First-principles data

Task: estimate the r2SCAN+U+rVV10 result for VF4 (C2/c).
Answer: interlayer sliding barrier 1.08 meV Å⁻² and interlayer slip barrier (harder-to-shear interface if there are two) 1.08 meV Å⁻²

Task: estimate the r²SCAN result for tetragonal NiYGe (I41md).
Answer: V/N 18.8 Å³/atom

Q: What does an optimally tuned hybrid with spin-orbit coupling give for monoclinic tetraarsenic trisulfide (P21/m)?
A: The calculated band gap is 3.40 eV.

Task: estimate the r2SCAN+rVV10 result for monoclinic Cs3GeTe3 (C2/c).
Answer: magnetic moment 0.00 μ_B/atom

Task: estimate the r2SCAN+rVV10 result for orthorhombic Sc2Ac3AsS6 (Cmc21).
Answer: magnetic moment 0.00 μ_B/atom

Q: What does r²SCAN give for a (111) slab of monoclinic Hf6Y5La2N15 (Cm)?
A: The E_surf is 1.93 J/m².

Task: estimate the r2SCAN+rVV10 result for hexagonal Be5Mg2KP5 (P63/mmc).
Answer: magnetic moment 0.00 μ_B/atom

Task: estimate the HSE06 result for tetragonal Ac2SbN (P4/nmm).
Answer: calculated Eg (direct) 0.37 eV and calculated band gap including spin-orbit coupling 0.15 eV